{"compound": "Hf2Pt12AlGa", "space_group": "I4/mmm", "method": "rev-vdW-DF2", "DOS near EF (about ±0.4 eV) [states/eV per atom]": 0.485}
{"compound": "Ti₆Ru₇Al₁₆", "space_group": "Fm3̄m", "method": "WC", "DOS near EF (about ±0.4 eV) [states/eV per atom]": 0.765}
{"compound": "HfIn₁₅Bi₁₆", "space_group": "I4̄m2", "method": "hybrid DFT (HSE06)", "DOS near EF (about ±0.4 eV) [states/eV per atom]": 0.300}
{"compound": "GdNi₃PdIn", "space_group": "R3m", "method": "DFT-PBEsol", "DOS near EF (about ±0.4 eV) [states/eV per atom]": 0.739, "spin polarization around the Fermi energy [%]": 0.80, "largest atomic spin magnetic moment [μB]": 6.959}
{"compound": "hexagonal hafnium diboride", "system": "tantalum dopant on a hafnium site, 1 in every 8 substituted", "method": "HISS", "DOS near EF (about ±0.4 eV) [states/eV per atom]": 0.114}
{"compound": "Na₁₆Ba₆N", "space_group": "Im3̄m", "system": "neutral barium antisite on the sodium site (6-fold site), calculated in a cell of 46 atoms", "method": "vdW-DF-cx", "DOS near EF (about ±0.4 eV) [states/eV per atom]": 0.772}
{"compound": "BaPd₄BiP₂", "space_group": "P4/mmm", "system": "lead dopant on a bismuth site, 1 in every 4 substituted", "method": "hybrid DFT (HSE06)", "DOS near EF (about ±0.4 eV) [states/eV per atom]": 0.478}
{"compound": "Y6AlSb2", "space_group": "P-62m", "system": "neutral Al-on-Sb antisite, 27-atom cell", "method": "hybrid DFT (HSE06)", "DOS near EF (about ±0.4 eV) [states/eV per atom]": 0.934}
{"compound": "Ta₃W₂", "space_group": "I4/mmm", "system": "molybdenum dopant on a tungsten site, 1 in every 10 substituted", "method": "DFT (LDA)", "DOS near EF (about ±0.4 eV) [states/eV per atom]": 0.907}
{"compound": "Ruddlesden–Popper Sr₃V₂O₇", "system": "arsenic dopant on an oxygen site (site 2 of 3), 1 in every 28 substituted", "method": "r2SCAN+D3(BJ)", "remark": "doubtful: the cells may be in different spin or electronic states, so their differences needn't come from the stated change", "DOS near EF (about ±0.4 eV) [states/eV per atom]": 0.224}
{"compound": "NbRh₃Co₃Al", "space_group": "Amm2", "method": "DFT-PBEsol", "DOS near EF (about ±0.4 eV) [states/eV per atom]": 1.171}
{"compound": "Sr6NbO8", "space_group": "I4/mmm", "method": "optB88-vdW", "DOS near EF (about ±0.4 eV) [states/eV per atom]": 0.427}